DFT results

RhAl(110) slab with Al/Rh termination carrying adsorbed Al(N(CH<sub>3</sub>)<sub>2</sub>)F<sub>2</sub> was studied in rev-vdW-DF2, where its shortest interfacial Al–Rh bond, adsorbate Al to surface Rh equals 2.45 Å, its shortest Al-Al bond length at the adsorbate/surface interface equals 2.85 Å, its shortest interfacial N–Al bond, adsorbate N to surface Al equals 2.03 Å, its shortest interfacial F–Al bond, adsorbate F to surface Al equals 1.92 Å, its Al-N bond length of the adsorbed species equals 1.95 Å and its C-N bond length of the adsorbed species equals 1.48 Å. Al(CH3)3 on a clean Rh(111) slab (adsorbed as the whole molecule, 1.01 per square nanometre) was studied in rev-vdW-DF2, where its closest bonding distance of adsorbate Al to surface Rh equals 2.46 Å.